Calculated properties

orthorhombic ordered Ga0.5Al0.5P0.75As0.25 (Amm2), uniaxial strain ε = -1.2% along [010] by PBE (remark: without LO-TO splitting) → maximum zone-center phonon frequency (no LO-TO splitting) 428 cm^-1
rhombohedral ordered Sn0.5Si0.5O2 (R-3m) by MACE-MPA-0 (machine-learned potential) → bulk modulus K 91 GPa
tetragonal WO2 (P42/mnm), lattice fixed to that of SnO2 by PET-MAD-S 1.6 (machine-learned potential) → softest optical mode frequency at q = 0 (negative if unstable) -201.2 cm^-1
cubic CsPbBr3 (Pm-3m) by r2SCAN → conduction-band effective mass 0.23 mₑ